Simulation summary

Crystal & Symmetry & Case & Functional & Remark & Result \\
\hline
α-germanium & - & antimony at a substitutional site, charge +1, no free-carrier scattering, 1e20 defects/cm³ & HSE06 (partly with r²SCAN force constants) + T-matrix and Boltzmann transport & the same calculation in r2SCAN missed its lab check on dopants that give free carriers & mean defect-induced phonon scattering rate at 0.5 THz 0.0060 ns⁻¹; mean defect-induced phonon scattering rate at 1 THz 0.13 ns⁻¹; mean defect-induced phonon scattering rate at 1.5 THz 1.3 ns⁻¹; mean defect-induced phonon scattering rate at 2 THz 19 ns⁻¹; mean defect-induced phonon scattering rate at 3 THz 14 ns⁻¹; mean defect-induced phonon scattering rate at 4 THz 5.2 ns⁻¹ \\
4H-silicon carbide & - & antimony replacing carbon, 4H polytype, hexagonal (h) C site, charge +1, no free-carrier scattering, 1e20 defects/cm³ & PBEsol (partly with r²SCAN force constants) + T-matrix and Boltzmann transport & the same calculation in r2SCAN missed its lab check on dopants that give free carriers; the defect's scattering is probably a little low; from a small supercell, whose images affect the defect strongly & mean defect-induced phonon scattering rate at 2 THz 2.5 ns⁻¹; mean defect-induced phonon scattering rate at 3 THz 45 ns⁻¹; mean defect-induced phonon scattering rate at 4 THz 690 ns⁻¹; mean defect-induced phonon scattering rate at 6 THz 64 ns⁻¹; mean defect-induced phonon scattering rate at 8 THz 130 ns⁻¹; mean defect-induced phonon scattering rate at 12 THz 110 ns⁻¹ \\
β-gallium oxide & C2/m, monoclinic & arsenic replacing oxygen, threefold (two tetrahedral Ga neighbors) O site, charge +1, no free-carrier scattering, 1e20 defects/cm³ & r²SCAN + T-matrix and Boltzmann transport & this method missed its lab check on dopants that give free carriers; the defect's scattering is probably a little low & mean defect-induced phonon scattering rate at 1.5 THz 4.7 ns⁻¹; mean defect-induced phonon scattering rate at 2 THz 98 ns⁻¹; mean defect-induced phonon scattering rate at 3 THz 120 ns⁻¹; mean defect-induced phonon scattering rate at 4 THz 120 ns⁻¹; mean defect-induced phonon scattering rate at 6 THz 110 ns⁻¹ \\
wurtzite AlN & P63mc & Mg on Al's site, charge -1, no free-carrier scattering, 1e20 defects/cm³ & r²SCAN + T-matrix and Boltzmann transport & this method missed its lab check on dopants that give free carriers; the defect's scattering is probably a little low & mean defect-induced phonon scattering rate at 2 THz 0.073 ns⁻¹; mean defect-induced phonon scattering rate at 3 THz 0.38 ns⁻¹; mean defect-induced phonon scattering rate at 4 THz 1.3 ns⁻¹; mean defect-induced phonon scattering rate at 6 THz 13 ns⁻¹; mean defect-induced phonon scattering rate at 8 THz 42 ns⁻¹; mean defect-induced phonon scattering rate at 12 THz 24 ns⁻¹ \\
beta-silicon nitride & P6$_3$/m, hexagonal & hydrogen replacing nitrogen, 2c (on the threefold axis) N site, neutral, H relaxed off the site, 1e20 defects/cm³ & r²SCAN + T-matrix and Boltzmann transport & this method missed its lab check; this method makes the pure crystal's conductivity far too high; rough, as an atom is too loosely held to be harmonic & mean defect-induced phonon scattering rate at 2 THz 7.1 ns⁻¹; mean defect-induced phonon scattering rate at 3 THz 41 ns⁻¹; mean defect-induced phonon scattering rate at 4 THz 100 ns⁻¹; mean defect-induced phonon scattering rate at 6 THz 160 ns⁻¹; mean defect-induced phonon scattering rate at 8 THz 130 ns⁻¹; mean defect-induced phonon scattering rate at 12 THz 110 ns⁻¹ \\
zinc-blende aluminum arsenide & F$\bar{4}$3m, cubic & iron replacing aluminum, charge -1, 4 unpaired electrons, no free-carrier scattering, 1e20 defects/cm³ & HSE06 (partly with r²SCAN force constants) + T-matrix and Boltzmann transport & the same calculation in r2SCAN missed its lab check on dopants that give free carriers; the defect's scattering is probably a little low; leaves out scattering by the defect's spin or reorientation & mean defect-induced phonon scattering rate at 0.5 THz 0.014 ns⁻¹; mean defect-induced phonon scattering rate at 1 THz 0.27 ns⁻¹; mean defect-induced phonon scattering rate at 1.5 THz 2.3 ns⁻¹; mean defect-induced phonon scattering rate at 2 THz 43 ns⁻¹; mean defect-induced phonon scattering rate at 3 THz 58 ns⁻¹; mean defect-induced phonon scattering rate at 4 THz 42 ns⁻¹ \\
zinc-blende GeSi & - & boron replacing silicon, ordered model, charge -1, no free-carrier scattering, 1e20 defects/cm³ & r²SCAN + T-matrix and Boltzmann transport & this method missed its lab check on dopants that give free carriers; the real, disordered material conducts heat much less well & mean defect-induced phonon scattering rate at 0.5 THz 0.00098 ns⁻¹; mean defect-induced phonon scattering rate at 1 THz 0.018 ns⁻¹; mean defect-induced phonon scattering rate at 1.5 THz 0.12 ns⁻¹; mean defect-induced phonon scattering rate at 2 THz 0.58 ns⁻¹; mean defect-induced phonon scattering rate at 3 THz 13 ns⁻¹; mean defect-induced phonon scattering rate at 4 THz 40 ns⁻¹ \\
m-hafnium oxide & - & O vacancy, fourfold O site, charge +2, no free-carrier scattering, 1e20 defects/cm³ & HSE06 (partly with r²SCAN force constants) + T-matrix and Boltzmann transport & the same calculation in r2SCAN missed its lab check on dopants that give free carriers; the defect's scattering is probably a little low; the host's anharmonic force constants fit less well than usual; a lower structure may have been missed; this charge state may not be the stable one & mean defect-induced phonon scattering rate at 1.5 THz 6.0 ns⁻¹; mean defect-induced phonon scattering rate at 2 THz 33 ns⁻¹; mean defect-induced phonon scattering rate at 3 THz 91 ns⁻¹; mean defect-induced phonon scattering rate at 4 THz 84 ns⁻¹; mean defect-induced phonon scattering rate at 6 THz 81 ns⁻¹; mean defect-induced phonon scattering rate at 8 THz 140 ns⁻¹ \\
wurtzite zinc oxide & P6$_3$mc, hexagonal & bismuth replacing zinc, charge +1, no free-carrier scattering, 1e20 defects/cm³ & r²SCAN + T-matrix and Boltzmann transport & this method missed its lab check on dopants that give free carriers; the defect's scattering is probably a little low; the longest shear waves are probably too slow & mean defect-induced phonon scattering rate at 0.5 THz 0.49 ns⁻¹; mean defect-induced phonon scattering rate at 1 THz 20 ns⁻¹ \\
zinc-blende indium phosphide & - & oxygen replacing phosphorus, neutral, 1 unpaired electron, 1e20 defects/cm³ & r²SCAN + T-matrix and Boltzmann transport & this method missed its lab check; leaves out scattering by the defect's spin or reorientation & mean defect-induced phonon scattering rate at 0.5 THz 0.016 ns⁻¹; mean defect-induced phonon scattering rate at 1 THz 0.45 ns⁻¹; mean defect-induced phonon scattering rate at 1.5 THz 4.1 ns⁻¹; mean defect-induced phonon scattering rate at 2 THz 26 ns⁻¹; mean defect-induced phonon scattering rate at 3 THz 11 ns⁻¹ \\
cubic diamond (carbon) & - & selenium at a substitutional site, charge +2, no free-carrier scattering, 1e20 defects/cm³ & HSE06 (partly with r²SCAN force constants) + T-matrix and Boltzmann transport & the same calculation in r2SCAN missed its lab check on dopants that give free carriers; from a small supercell, whose images affect the defect strongly & mean defect-induced phonon scattering rate at 4 THz 1.9 ns⁻¹; mean defect-induced phonon scattering rate at 6 THz 19 ns⁻¹; mean defect-induced phonon scattering rate at 8 THz 280 ns⁻¹; mean defect-induced phonon scattering rate at 12 THz 150 ns⁻¹; mean defect-induced phonon scattering rate at 16 THz 84 ns⁻¹; mean defect-induced phonon scattering rate at 24 THz 90 ns⁻¹ \\
corundum (alumina) & - & germanium replacing aluminum, charge +1, no free-carrier scattering, 1e20 defects/cm³ & HSE06 (partly with r²SCAN force constants) + T-matrix and Boltzmann transport & the same calculation in r2SCAN missed its lab check on dopants that give free carriers; the defect's scattering is probably a little low & mean defect-induced phonon scattering rate at 2 THz 0.24 ns⁻¹; mean defect-induced phonon scattering rate at 3 THz 1.5 ns⁻¹; mean defect-induced phonon scattering rate at 4 THz 7.2 ns⁻¹; mean defect-induced phonon scattering rate at 6 THz 110 ns⁻¹; mean defect-induced phonon scattering rate at 8 THz 88 ns⁻¹; mean defect-induced phonon scattering rate at 12 THz 68 ns⁻¹ \\